- Zr3P in P42/n, (211) surface: PBEsol vacuum work function 3.9 eV
- InMg5 in R32: r2SCAN bulk modulus 42 GPa